Simulation summary

formula, symmetry, functional, remark, total magnetic moment per atom [μB/atom]
W2Fe3Si, P6_3/mmc, DFT (r2SCAN), -, 1.22
Hf2SnO6, Pca2_1, DFT (r2SCAN), -, 0.00
lanthanum fluoride sulfide, P4/nmm, DFT (PBE), -, 0.00
CsAg2P, I4_1/amd, hybrid DFT (HSE06), -, 0.00
K2SiF6, P-3m1, hybrid DFT (HSE06), -, 0.00
LaAuTe, F-43m, DFT (PBE), -, 0.00
Bi2O3, P42/mnm, r2SCAN+rVV10, -, 0.00
MgGa2, P63/mmc, DFT (PBE), -, 0.00
Cs2LiPtCl6, P4/mmm, r2SCAN+rVV10, -, 0.00
KPdRhF6, Pmmm, DFT (r2SCAN), -, 0.00
Ni2In-type Rb2S, P63/mmc, r2SCAN+rVV10, -, 0.00
ScNiAl2, Pnma, DFT (PBE), -, 0.00
zinc telluride, -, DFT (PBEsol), -, 0.00
LiNbO3-type lithium osmate, -, DFT (r2SCAN), -, 0.00
Th3Sn, Pm-3m, DFT (r2SCAN), -, 0.00
NpPt15Al4, P4/mmm, DFT (PBEsol), the magnetic order is undecided, 0.00
Na3Cr5O8, P6_3/mmc, r2SCAN+U, the magnetic order is undecided, 0.00
La2MgAs2I2, R-3m, DFT (PBE), -, 0.00
TiIrAl, Pnma, DFT (PBE), -, 0.00
Ca3Y4Te9, R-3m, r2SCAN+rVV10, -, 0.00
Bi2HgO2Br2, I4/mmm, r2SCAN+rVV10, -, 0.00
Gd2AlBC2, R-3m, DFT (r2SCAN), -, 0.00
RbLaS2, P-3m1, DFT (r2SCAN), -, 0.00
BaZrO3, Imma, DFT (r2SCAN), -, 0.00
manganese molybdate, I4_1/a, hybrid DFT (HSE06), -, 0.00
K3TaSe4, I-43m, r2SCAN+rVV10, -, 0.00
SrCo3Ru3As4, P-6m2, DFT (PBE), -, 0.00
Cs2TlBiBr6, P-3m1, r2SCAN+rVV10, -, 0.00
Fe2SbO6, Cm, DFT (r2SCAN), -, 0.00
RbNbO3, P4/mbm, r2SCAN+rVV10, -, 0.00
WReB2, I4_1md, DFT (r2SCAN), -, 0.00
Ca2Y2S5, Cmcm, r2SCAN+rVV10, -, 0.00